## trigonal La2O (P-3m1)
DFT-r2SCAN results
volume per atom: 25.4 Å3/atom

## Ba2Sr6Ni (Fm-3m)
DFT-PBEsol results
volume per atom: 48.1 Å3/atom